Calculated properties

Pr3Ni4Ge4 (Immm) by r2SCAN -> Pr 5d contribution to N(E<sub>F</sub>) in states per eV per Pr atom 0.75, Ni 3d contribution to N(E<sub>F</sub>) in states per eV per Ni atom 0.69, Ge 4s contribution to N(E<sub>F</sub>) in states per eV per Ge atom 0.040, Ge 4p contribution to N(E<sub>F</sub>) in states per eV per Ge atom 0.53
strontium niobium vanadium oxide Sr<sub>3</sub>Nb<sub>2</sub>VO<sub>9</sub> (P-3m1, No. 164) by r2SCAN+U -> pressure coefficient of the band gap dE_g/dP -24.9 meV/GPa, computed slope of E<sub>g</sub> versus the natural logarithm of volume 3.96 eV, computed hydrostatic deformation potential of the lowest direct gap (dE/d ln V) 3.44 eV, logarithmic derivative of the magnetic moment with respect to volume 0.62, bulk modulus of elasticity 159 GPa
calcium plutonium vanadium oxide CaPuV<sub>2</sub>O<sub>8</sub> (I-4m2, No. 119) by r2SCAN+U -> magnitude of the spin contribution to the plutonium magnetic moment in the presence of SOC 3.41 Bohr magnetons, net spin moment with SOC 3.84 μB per formula unit
LaNiCuGa2 (P4/nmm) by r2SCAN -> reflectivity at 450 nm 50 %, reflectivity at 550 nm 56 %, reflectivity at 633 nm 57 %, reflectivity at 650 nm 58 %
SrAs (Immm) by r2SCAN+rVV10 -> formation energy -1.21 eV atom⁻¹
sodium magnesium rhodium hydride NaMgRhH<sub>6</sub> (F-43m, No. 216) by r2SCAN shifted to the HSE06 gap -> long-wavelength index of refraction 2.03, electronic dielectric constant 4.14, refractive index n (λ = 589 nm) 2.09, Abbe's number 28, absorption threshold for vertical transitions at α = 1 μm⁻¹ 5.18 eV, computed optical absorption onset relative to E<sub>g</sub> 1.19 eV
Mg<sub>2</sub>V(PO<sub>4</sub>)(P<sub>2</sub>O<sub>7</sub>) (P2<sub>1</sub>/c, No. 14) by HSE06 -> computed E<sub>g</sub> (direct) 3.37 eV
Sr<sub>2</sub>V<sub>2</sub>O<sub>4</sub>(SeO<sub>3</sub>)<sub>3</sub> (P2<sub>1</sub>/c, No. 14) by r2SCAN -> number of electrons in occupied 3d states per V atom 2.9, band center ε_3d − E<sub>VBM</sub> of occupied V states -3.05 eV, number of electrons in occupied 4p states per Se atom 2.1, band center ε_4p − E<sub>VBM</sub> of occupied Se states -4.67 eV, number of electrons in occupied 2p states per O atom 4.9, band center ε_2p − E<sub>VBM</sub> of occupied O states -2.39 eV
potassium protactinium neptunium selenide K<sub>2</sub>PaNp<sub>2</sub>Se<sub>6</sub> (C2/m, No. 12) by r2SCAN+rVV10 shifted to the HSE06 gap -> long-wavelength index of refraction 2.31, electronic dielectric constant 5.33, refractive index n (λ = 589 nm) 2.56, long-wavelength Δn 0.346, optical anisotropy Δn (589 nm) 0.604, absorption threshold for vertical transitions at α = 1 μm⁻¹ 2.19 eV
Ti-V-Mn compound TiVMn<sub>2</sub> (P4/mmm, No. 123) by r2SCAN -> average Ti Bader charge 1.09 e, average V Bader charge 0.62 e, average Mn Bader charge -0.85 e
Ba<sub>2</sub>LaAsO<sub>6</sub> (Fm-3m, No. 225) by r2SCAN -> number of electrons in occupied 4s states per As atom 0.7, band center ε_4s − E<sub>VBM</sub> of occupied As states -8.36 eV, number of electrons in occupied 4p states per As atom 1.1, band center ε_4p − E<sub>VBM</sub> of occupied As states -4.57 eV, number of electrons in occupied 2p states per O atom 5.0, band center ε_2p − E<sub>VBM</sub> of occupied O states -1.80 eV
barium ruthenium oxide Ba<sub>2</sub>Ru<sub>3</sub>O<sub>8</sub> (C2/m, No. 12) by r2SCAN -> electron effective mass m* 9.90 m₀